1. ZnAl2Te4 (space group Pc): r²SCAN volume 31.2 Å3/atom
2. Na4AgBr5 (space group R-3m): optB86b-vdW volume 25.8 Å3/atom
3. Ir2SbS3 (space group P2_1): r2SCAN+rVV10 volume 17.1 Å3/atom
4. VIr8 (space group I4/mmm): PBE volume 14.3 Å3/atom
5. Rh2VGa (space group Fm-3m): PBE volume 14.0 Å3/atom
6. CuAuI4 (space group C2/c): r2SCAN+rVV10 volume 33.4 Å3/atom
7. bromine(I) chloride (space group P-1): r2SCAN+rVV10 volume 30.6 Å3/atom
8. ordered PtSn0.5Si0.5 (space group Pmn2_1): r²SCAN volume 17.3 Å3/atom
9. Cs12Cr5O16F7 (space group R3): r2SCAN+U volume 23.6 Å3/atom
10. CuBS2 (space group I-42d): r²SCAN volume 14.1 Å3/atom
11. Al(SO4)F (space group Pnma): HSE06 volume 10.8 Å3/atom
12. La2CdTe4 (space group Fd-3m): r2SCAN+rVV10 volume 39.0 Å3/atom
13. Sc2FeSi2 (space group C2/m): r²SCAN volume 16.5 Å3/atom
14. CuSbCl (space group P-3m1): r2SCAN+rVV10 volume 23.9 Å3/atom
15. LiYVO4 (space group P4/nmm): r2SCAN+U volume 11.0 Å3/atom
16. BaInO2Cl (space group P4mm): r²SCAN volume 21.3 Å3/atom
17. AcCdInO4 (space group P2_1/c): r²SCAN volume 14.7 Å3/atom
18. HgPtSe2 (space group C2/m): r2SCAN+rVV10 volume 23.7 Å3/atom
19. GeNBr (space group P2_1): r2SCAN+rVV10 volume 22.6 Å3/atom
20. La2IBr2 (space group C2/m): r2SCAN+rVV10 volume 35.8 Å3/atom
21. CrMoO3 (space group R3c): r²SCAN volume 10.6 Å3/atom
22. Rb2ThBr6 (space group I4/m): r²SCAN volume 38.8 Å3/atom
23. RbVF6 (space group Fm-3m): r²SCAN volume 24.3 Å3/atom
24. KRhSnBr6 (space group R3): vdW-DF-cx volume 28.8 Å3/atom